Calculated properties

r²SCAN+rVV10 gives the reaction O-SiHCl2* + H2O → O-SiHCl(OH)* + HCl (co-reactant's ligand exchange; following O-H* + SiHCl3 → O-SiHCl2* + HCl; the grafted Si is bonded to one O of the surface) on a-SiO₂ with 4.1 OH/nm² (1.45 nm² cell) (remark: one patch of a glass that a learned potential made) a r(Si-O), bond formed, in the product geometry of 1.63 Å and a r(H-O), bond formed, in the product geometry of 0.97 Å.